When Ba3Cu2AgO6 (space group C2/m) is calculated with AM05 (remark: doubtful: it includes the strain energy of another functional's geometry), the enthalpy of mixing ΔH_mix from the P4/mmm end members BaCuO₂ and BaAgO₂ is -4.665 meV atom⁻¹.